First-principles data

| Crystal | Case | Functional | Remark | Quadrupole coupling C_Q of ¹⁷O [MHz] |
|---|---|---|---|---|
| amorphous InGaZnO4 (cooled at 270 K/ps) | O atom (bonded to 2 In and 2 Zn; 3.61 Å from the defect) at an O vacancy (charge +2; the missing O was bonded to 1 In, 1 Ga and 1 Zn; nearest metals In at 2.6 Å, Zn at 2.7 Å, Zn at 2.8 Å, Ga at 2.9 Å and In at 3.1 Å) | HSE06 on r²SCAN geometries | such values missed their lab check; a learned potential made the glass; includes a lasting rearrangement of the glass | 2.86 |